DFT results

| crystal | system | method | remark | thermodynamically stable charge state with EF at the valence band maximum of amorphous Hf0.5Zr0.5O2 [e] | stable charge state with the Fermi level at the conduction band minimum of a-Hf0.5Zr0.5O2 [e] |
|---|---|---|---|---|---|
| V_O near the a-Hf0.5Zr0.5O2/a-SiO2 interface | 5.6 Å deep in the a-Hf0.5Zr0.5O2 layer measured from interface 1, bonded to 3 Zr | HISS | one site in one model; shallow levels aren't counted; a lower structure may be missing | 2 | -2 |